First-principles data

With mBEEF, we obtain for the (010) surface of Sc6Ir5Pt (Cmmm) (19.9 Å film) a WF of 4.13 eV.

With r2SCAN, we obtain for the (010) surface of Hf6VZn5 (Cmmm) (6.9 Å film) (remark: doubtful) a WF of 4.23 eV.

Calculations on a (11-20) slab of BaCoLa2 (#160) (6.1 Å thick layer) with PBEsol yield a mean nearest-neighbour (NN) spacing of 2.709 angstrom, a height difference between the highest and lowest nuclei in the film of 7.300 angstrom and a shortest interatomic contact of 2.359 angstrom.

With mBEEF, we obtain for a (11-20) slab of AlC2Nb (#166) (4.7 Å thick layer) (remark: doubtful: it includes the strain energy of another functional's geometry) a surface energy per unit area of 2.86 J/m².